{"formula": "Y3N2", "sg": "R-3m", "case": "face: (0 1 5), rich: N", "xc": "r2SCAN", "minimum surface energy among (015) terminations at the N-rich end of the chemical potential range [J/m^2]": 1.05, "work function of the most stable (015) termination in the N-rich limit [eV]": 2.56}